Q: What does r²SCAN+rVV10 give for FrLaS2 [R-3m]?
A: The EFG Vzz (S) is 0.32 ×10²¹ V/m², the EFG asymmetry parameter η at the S site is 0.00, the S quadrupolar coupling constant CQ (absolute value) is 0.540 MHz and the highest-frequency S NQR line is 0.270 MHz.

Q: What does r²SCAN+rVV10 give for La6SbP4 [Cmcm]?
A: The EFG Vzz (Sb) is -8.52 ×10²¹ V/m², the EFG asymmetry parameter η at the Sb site is 0.66, the Sb quadrupolar coupling constant CQ (absolute value) is 112 MHz and the highest-frequency Sb NQR line is 31.3 MHz.

Q: What does r2SCAN give for Ba2YbTaO6 [Fm-3m]?
A: The EFG Vzz (Ba) is -0.17 ×10²¹ V/m², the EFG asymmetry parameter η at the Ba site is 0.00, the Ba quadrupolar coupling constant CQ (absolute value) is 0.970 MHz, the highest-frequency Ba NQR line is 0.485 MHz, the EFG Vzz (Ta) is -0.64 ×10²¹ V/m² and the EFG asymmetry parameter η at the Ta site is 0.00.

Task: estimate the r2SCAN result for LaAsS [Pnma].
Answer: EFG Vzz (As) -29.7 ×10²¹ V/m², EFG asymmetry parameter η at the As site 0.36, As quadrupolar coupling constant CQ (absolute value) 224 MHz and highest-frequency As NQR line 114 MHz

Task: estimate the r2SCAN result for TlAcTa2O7 [P4/mmm].
Answer: EFG Vzz (Tl) 4.29 ×10²¹ V/m², EFG asymmetry parameter η at the Tl site 0.00, EFG Vzz (Ac) 8.89 ×10²¹ V/m², EFG asymmetry parameter η at the Ac site 0.00, EFG Vzz (Ta) -2.32 ×10²¹ V/m² and EFG asymmetry parameter η at the Ta site 0.00

Task: estimate the r2SCAN result for NbV2Ga2 [C2/m].
Answer: EFG Vzz (Nb) 9.55 ×10²¹ V/m², EFG asymmetry parameter η at the Nb site 0.36, Nb quadrupolar coupling constant CQ (absolute value) 73.9 MHz, highest-frequency Nb NQR line 12.2 MHz, EFG Vzz (V) -1.16 ×10²¹ V/m² and EFG asymmetry parameter η at the V site 0.64

Q: What does r2SCAN give for Al3O3N [Pnma]?
A: The EFG Vzz (N) is 1.40 ×10²¹ V/m², the EFG asymmetry parameter η at the N site is 0.01, the N quadrupolar coupling constant CQ (absolute value) is 0.693 MHz and the highest-frequency N NQR line is 0.522 MHz.

Q: What does r2SCAN give for Ti4GaC2Se [P-6m2]?
A: The EFG Vzz (Ga) is -16.1 ×10²¹ V/m², the EFG asymmetry parameter η at the Ga site is 0.00, the Ga quadrupolar coupling constant CQ (absolute value) is 66.6 MHz, the highest-frequency Ga NQR line is 33.3 MHz, the EFG Vzz (C) is 0.26 ×10²¹ V/m² and the EFG asymmetry parameter η at the C site is 0.00.

Task: estimate the r2SCAN result for Hf2TaNbGe2 [Immm].
Answer: EFG Vzz (Hf) -18.2 ×10²¹ V/m², EFG asymmetry parameter η at the Hf site 0.01, Hf quadrupolar coupling constant CQ (absolute value) 1487 MHz, highest-frequency Hf NQR line 319 MHz, EFG Vzz (Ta) -11.0 ×10²¹ V/m² and EFG asymmetry parameter η at the Ta site 0.45

Q: What does r2SCAN give for RbKLi2S2 [P4mm]?
A: The EFG Vzz (Rb) is 0.21 ×10²¹ V/m², the EFG asymmetry parameter η at the Rb site is 0.00, the Rb quadrupolar coupling constant CQ (absolute value) is 0.693 MHz, the highest-frequency Rb NQR line is 0.347 MHz, the EFG Vzz (K) is 1.19 ×10²¹ V/m² and the EFG asymmetry parameter η at the K site is 0.00.

Task: estimate the r²SCAN+rVV10 result for Bi6SiTe10 [R-3m].
Answer: EFG Vzz (Si) 0.122 ×10²¹ V/m² and EFG asymmetry parameter η at the Si site 0.00

Task: estimate the r2SCAN result for CaIn2F8 [C2/m].
Answer: EFG Vzz (Ca) 4.90 ×10²¹ V/m², EFG asymmetry parameter η at the Ca site 0.64, Ca quadrupolar coupling constant CQ (absolute value) 4.84 MHz, highest-frequency Ca NQR line 0.993 MHz, EFG Vzz (In) -9.02 ×10²¹ V/m² and EFG asymmetry parameter η at the In site 0.17

Q: What does r2SCAN give for Ti5MoIr4 [P4/mmm]?
A: The EFG Vzz (Mo) is 8.51 ×10²¹ V/m², the EFG asymmetry parameter η at the Mo site is 0.00, the Mo quadrupolar coupling constant CQ (absolute value) is 4.53 MHz and the highest-frequency Mo NQR line is 1.36 MHz.

Q: What does r²SCAN+rVV10 give for ordered Cs1.5Rb0.5AuBi [Pm]?
A: The EFG Vzz (Rb) is 0.71 ×10²¹ V/m², the EFG asymmetry parameter η at the Rb site is 0.48, the Rb quadrupolar coupling constant CQ (absolute value) is 2.29 MHz and the highest-frequency Rb NQR line is 1.19 MHz.

Q: What does r²SCAN+U give for Na2CeCl5 [Cmcm]?
A: The EFG Vzz (Na) is 0.155 ×10²¹ V/m², the EFG asymmetry parameter η at the Na site is 0.40, the Na quadrupolar coupling constant CQ (absolute value) is 0.389 MHz and the highest-frequency Na NQR line is 0.200 MHz.

Q: What does r2SCAN give for GdGa [Cmcm]?
A: The EFG Vzz (Gd) is 2.49 ×10²¹ V/m², the EFG asymmetry parameter η at the Gd site is 0.60, the Gd quadrupolar coupling constant CQ (absolute value) is 76.4 MHz, the highest-frequency Gd NQR line is 40.5 MHz, the EFG Vzz (Ga) is 1.04 ×10²¹ V/m² and the EFG asymmetry parameter η at the Ga site is 0.39.

Task: estimate the r²SCAN+rVV10 result for PdVSe4 [Cm].
Answer: EFG Vzz (V) 2.83 ×10²¹ V/m², EFG asymmetry parameter η at the V site 0.37, V quadrupolar coupling constant CQ (absolute value) 3.56 MHz and highest-frequency V NQR line 0.753 MHz

Q: What does r2SCAN give for Tl2SrP2O6 [C2/m]?
A: The EFG Vzz (Tl) is 5.42 ×10²¹ V/m², the EFG asymmetry parameter η at the Tl site is 0.22, the EFG Vzz (Sr) is 1.48 ×10²¹ V/m², the EFG asymmetry parameter η at the Sr site is 0.66, the Sr quadrupolar coupling constant CQ (absolute value) is 10.9 MHz and the highest-frequency Sr NQR line is 1.75 MHz.

Q: What does r2SCAN give for Ca4ScS5 [I4/mmm]?
A: The EFG Vzz (Sc) is -2.35 ×10²¹ V/m², the EFG asymmetry parameter η at the Sc site is 0.00, the Sc quadrupolar coupling constant CQ (absolute value) is 12.5 MHz and the highest-frequency Sc NQR line is 2.67 MHz.

Task: estimate the r2SCAN result for ZrTi2InN [P4/mmm].
Answer: EFG Vzz (N) 0.98 ×10²¹ V/m², EFG asymmetry parameter η at the N site 0.02, N quadrupolar coupling constant CQ (absolute value) 0.487 MHz and highest-frequency N NQR line 0.367 MHz

Q: What does r²SCAN+rVV10 give for C2H5CuO4P [P2_1/c]?
A: The EFG Vzz (Cu) is -13.9 ×10²¹ V/m², the EFG asymmetry parameter η at the Cu site is 0.42, the Cu quadrupolar coupling constant CQ (absolute value) is 74.1 MHz, the highest-frequency Cu NQR line is 38.1 MHz, the EFG Vzz (P) is -2.30 ×10²¹ V/m² and the EFG asymmetry parameter η at the P site is 0.07.

Q: What does r2SCAN give for La2CuGa [P4/mmm]?
A: The EFG Vzz (La) is -2.43 ×10²¹ V/m², the EFG asymmetry parameter η at the La site is 0.00, the La quadrupolar coupling constant CQ (absolute value) is 12.1 MHz, the highest-frequency La NQR line is 2.60 MHz, the EFG Vzz (Cu) is -0.24 ×10²¹ V/m² and the EFG asymmetry parameter η at the Cu site is 0.00.

Q: What does r²SCAN+U+rVV10 give for TlAgMnBr4 [P21/m]?
A: The EFG Vzz (Tl) is -5.62 ×10²¹ V/m², the EFG asymmetry parameter η at the Tl site is 0.65, the EFG Vzz (Ag) is -5.20 ×10²¹ V/m², the EFG asymmetry parameter η at the Ag site is 0.93, the EFG Vzz (Mn) is 2.60 ×10²¹ V/m² and the EFG asymmetry parameter η at the Mn site is 0.81.

Task: estimate the r²SCAN+rVV10 result for Ag3PdBr6Cl2 [C2/m].
Answer: EFG Vzz (Cl) 16.1 ×10²¹ V/m², EFG asymmetry parameter η at the Cl site 0.27, Cl quadrupolar coupling constant CQ (absolute value) 31.8 MHz and highest-frequency Cl NQR line 16.1 MHz

Q: What does r2SCAN give for sodalite-type Li4Be3(PO4)3Cl?
A: The EFG Vzz (Li) is 0.006 ×10²¹ V/m², the EFG asymmetry parameter η at the Li site is 0.00, the Li quadrupolar coupling constant CQ (absolute value) is 0.0056 MHz, the highest-frequency Li NQR line is 0.0028 MHz, the EFG Vzz (Be) is -0.069 ×10²¹ V/m² and the EFG asymmetry parameter η at the Be site is 0.00.

Task: estimate the r2SCAN result for YbNi4B [P6/mmm].
Answer: EFG Vzz (B) -0.58 ×10²¹ V/m², EFG asymmetry parameter η at the B site 0.01, B quadrupolar coupling constant CQ (absolute value) 0.573 MHz and highest-frequency B NQR line 0.286 MHz

Task: estimate the r2SCAN result for Y2GaAl [P21/m].
Answer: EFG Vzz (Ga) -0.89 ×10²¹ V/m², EFG asymmetry parameter η at the Ga site 0.74, Ga quadrupolar coupling constant CQ (absolute value) 3.67 MHz, highest-frequency Ga NQR line 1.99 MHz, EFG Vzz (Al) 1.12 ×10²¹ V/m² and EFG asymmetry parameter η at the Al site 0.54

Task: estimate the r²SCAN+rVV10 result for chloraluminite (AlCl3·6H2O).
Answer: EFG Vzz (Al) 0.102 ×10²¹ V/m², EFG asymmetry parameter η at the Al site 0.00, Al quadrupolar coupling constant CQ (absolute value) 0.361 MHz, highest-frequency Al NQR line 0.108 MHz, EFG Vzz (O) -14.7 ×10²¹ V/m² and EFG asymmetry parameter η at the O site 0.51

Q: What does r2SCAN give for Pd2CuAu [P4/mmm]?
A: The EFG Vzz (Pd) is 2.92 ×10²¹ V/m², the EFG asymmetry parameter η at the Pd site is 0.50, the Pd quadrupolar coupling constant CQ (absolute value) is 46.6 MHz, the highest-frequency Pd NQR line is 13.4 MHz, the EFG Vzz (Cu) is 0.06 ×10²¹ V/m² and the EFG asymmetry parameter η at the Cu site is 0.00.

Q: What does r2SCAN give for Sr2LaMg [P4mm]?
A: The EFG Vzz (La) is 3.84 ×10²¹ V/m², the EFG asymmetry parameter η at the La site is 0.00, the La quadrupolar coupling constant CQ (absolute value) is 19.1 MHz, the highest-frequency La NQR line is 4.10 MHz, the EFG Vzz (Mg) is 0.33 ×10²¹ V/m² and the EFG asymmetry parameter η at the Mg site is 0.00.

Task: estimate the r2SCAN result for NaLuO2 [R-3m].
Answer: EFG Vzz (Na) -0.38 ×10²¹ V/m², EFG asymmetry parameter η at the Na site 0.00, Na quadrupolar coupling constant CQ (absolute value) 0.946 MHz, highest-frequency Na NQR line 0.473 MHz, EFG Vzz (Lu) 14.2 ×10²¹ V/m² and EFG asymmetry parameter η at the Lu site 0.00

Task: estimate the r2SCAN result for NbV2Rh [Ama2].
Answer: EFG Vzz (Nb) 11.9 ×10²¹ V/m², EFG asymmetry parameter η at the Nb site 0.05, Nb quadrupolar coupling constant CQ (absolute value) 92.0 MHz, highest-frequency Nb NQR line 15.3 MHz, EFG Vzz (Rh) 0.58 ×10²¹ V/m² and EFG asymmetry parameter η at the Rh site 0.62